DFT results

Crystal; Symmetry; System; Theory; Remark; Result
α-cristobalite SiO2(101), reconstructed and bearing NH2, with 2.5 HF nm⁻² adsorbed; -; 1.63 nm² cell; r2SCAN+rVV10; the surface is metastable, as it has a lower form; "⟨q_Bader⟩, added H, CN_N = 1 0.37 e; mean H-N bond length for added H bonded to 1 N 1.014 angstrom"
Ru(acac)2 adsorbed on Al-terminated RuAl(100) precovered with 13.6 O per nm²; -; 1.61 nm² cell, acac: acetylacetonate; rev-vdW-DF2; "this method missed its lab check on clean surfaces; the surface itself rearranges; the layer rearranges into a lower form than its reference; an adsorbed state may be short-lived; the layer has a lower arrangement that the search missed; the search may have missed a lower arrangement of the layer; may include a further rebuilding of the surface"; formation energy relative to Ru(s), CH4(g), H2O(g) and H2(g) 10.17 eV
baddeleyite-type hafnium dioxide; -; defect pair of a Ba substitutional on Hf and a Ta substitutional on Hf, net spin 1 μB at charge -2 and 2 μB at charge -3; HISS; "the spin is unsure; the pair isn't bound at some charges; such barriers missed their lab check, and real ones can be far lower"; "classical electron capture barrier at charge -2 from the configuration coordinate diagram 0.12 eV; Marcus barrier for electron capture in charge state -2 0.12 eV"
wurtzite AlN; P63mc; Hf on Al's site next to a vacancy of Al, charge 0, spin 1, about Cs symmetry, nucleus: Al with 4 N at 1.87 to 1.89 Å, 1.87 Å from the atom with the most spin, mean of 2 alike, the lower in isotropic coupling's size of 2 such; DD-PBE0 on HSE06 geometries; the sign means little, as η is near 1; ²⁷Al CQ -3.04 MHz
outward migration of phosphorus at the Ru(10-15) stepped surface; -; 1.0 P atoms/nm², from its most stable site 2.15 to 4.3 Å deep to that on the surface; rev-vdW-DF2; "not checked against measurements; metastable, as a structure with a displaced host atom lies over 1 eV lower; a lower route may have been missed; not the effective barrier, as the route passes a lower minimum that would trap the atom"; energy of the saddle point relative to the starting site, without zero-point energy 0.02 eV
Zn_Hf near the a-HfO2/a-InGa3Zn2O8 interface; -; 1.7 Å into the amorphous HfO2 from interface 1, at a site bonded to 6 O; HSE; "one site in one model; a metastable level; not converged with the cell's size; this method missed its lab check; includes rebonding"; "vertical charge transition level above the VBM of amorphous InGa3Zn2O8 (charge -1 → -2) 3.71 eV; reorganisation energy released in charge state -2 after vertical charge transition from -1 2.07 eV; configuration coordinate displacement ΔQ for the -1/-2 transition 7.8 amu^½ Å"
amorphous ternary oxide containing indium and zinc in a mole ratio of 1 to 3; -; "Zn atom (bonded to 4 O; 2.97 Å from the defect) at an O vacancy holding one H (charge -1; as H on metal; the missing O was bonded to 3 In and 1 Zn; nearest metals In at 1.6 Å, In at 2.0 Å, Zn at 2.3 Å, In at 2.7 Å and In at 3.6 Å)"; r²SCAN; "such values missed their lab check; a learned potential made the glass; it may ionize in a larger cell; metals trap two of the electrons, and in HSE06 such forms are almost never as stable as charge +1"; "C_Q (e²qQ/h) of ⁶⁷Zn 18.5 MHz; quadrupolar asymmetry parameter ηQ 0.27"
4H-SiC(0001):OH, with a 1:1 ratio of OH to top-layer Si atoms; -; ordered monolayer of the aminosilane C15H36N2Si (O-H* + R-SiMe2(NMe2) → O-SiMe2R* + HNMe2, R = 11-aminoundecyl), 3.05 molecules per nm², 1 per cell; rev-vdW-DF2; "this kind of calculation missed its lab check; on the hexagonally stacked one of this polytype's two terraces; such changes were mostly too negative; the uncoated slab has two close forms, which differ in work function"; work function change upon coating (vacuum level shift, no band bending) -0.60 eV